DD-PBE0 on HSE06 geometries run on cubic magnesium monoxide (MgO) in Fm-3m, no. 225, substitutional Na impurity at the Mg site next to a substitutional N impurity at the O site, charge +3, spin 1/2, about C1 symmetry, nucleus: O with 1 N at 1.37 Å and 6 Mg at 2.18 to 2.47 Å, 1.37 Å from the atom with the most spin finished: isotropic ¹⁷O hyperfine coupling a = -19.5 MHz, axial ¹⁷O hyperfine coupling b (A∥ = a + 2b) = -28.4 MHz, quadrupole coupling eQVzz/h of ¹⁷O = -12.9 MHz, net spin on the atom (in its Voronoi cell) = 0.145 electrons
PBEsol on HSE06 geometries run on monoclinic hafnium(IV) oxide, substitutional Os impurity at the Hf site, charge +1, spin 3/2, about C1 symmetry, nucleus: O with 3 Hf at 2.06 to 2.13 Å, 2.77 Å from the atom with the most spin finished: isotropic ¹⁷O hyperfine coupling a = -4.13 MHz, axial ¹⁷O hyperfine coupling b (A∥ = a + 2b) = -2.17 MHz, quadrupole coupling eQVzz/h of ¹⁷O = 1.44 MHz, net spin on the atom (in its Voronoi cell) = 0.043 electrons
HSE06 run on baddeleyite (zirconium(IV) oxide), substitutional Ta impurity at the Zr site next to a substitutional Cl impurity at the O site, charge -1, spin 1/2, on the O site with 3 Zr at a mean 2.09 Å, about C1 symmetry, nucleus: O with 3 Zr at 2.04 to 2.15 Å, 3.44 Å from the atom with the most spin (remark: this charge is never the stable one) finished: isotropic ¹⁷O hyperfine coupling a = -4.84 MHz, axial ¹⁷O hyperfine coupling b (A∥ = a + 2b) = -1.91 MHz, net spin on the atom (in its Voronoi cell) = 0.023 electrons, net s spin on the atom (in its PAW sphere) = 0.001 electrons, net p spin on the atom (in its PAW sphere) = 0.008 electrons
PBEsol on HSE06 geometries run on α-aluminum(III) oxide, substitutional La impurity at the Al site next to a substitutional Ge impurity at the Al site, charge 0, spin 1/2, about C1 symmetry, nucleus: O with 3 Al at 1.84 to 1.96 Å and 1 Ge at 1.94 Å, 1.94 Å from the atom with the most spin (remark: this charge is never the stable one) finished: isotropic ¹⁷O hyperfine coupling a = -127 MHz, axial ¹⁷O hyperfine coupling b (A∥ = a + 2b) = -21.8 MHz, quadrupole coupling eQVzz/h of ¹⁷O = 2.34 MHz, net spin on the atom (in its Voronoi cell) = 0.135 electrons
DD-PBE0 on HSE06 geometries run on ordered Hf0.5Zr0.5O2 in Pc, no. 7, substitutional W impurity at the Hf site next to a substitutional Ga impurity at the Hf site, polar orthorhombic phase, Hf and Zr in alternate (001) planes, charge 0, spin 1/2, about C1 symmetry, nucleus: O with 1 W at 1.94 Å, 1 Hf at 2.22 Å and 1 Zr at 2.22 Å, 1.94 Å from the atom with the most spin finished: isotropic ¹⁷O hyperfine coupling a = 0.37 MHz, axial ¹⁷O hyperfine coupling b (A∥ = a + 2b) = -9.02 MHz, quadrupole coupling eQVzz/h of ¹⁷O = 3.74 MHz, net spin on the atom (in its Voronoi cell) = 0.062 electrons
r2SCAN on HSE06 geometries run on A-lanthanum sesquioxide, O self-interstitial next to a substitutional Si impurity at the La site, charge +2, spin 1/2, about Cs symmetry, nucleus: O with 1 O at 1.32 Å and 2 La at 2.59 Å, part of the defect and with the most spin (remark: in a test radical the isotropic part was over 25% off the all-electron value) finished: isotropic ¹⁷O hyperfine coupling a = -72.1 MHz, axial ¹⁷O hyperfine coupling b (A∥ = a + 2b) = -92.7 MHz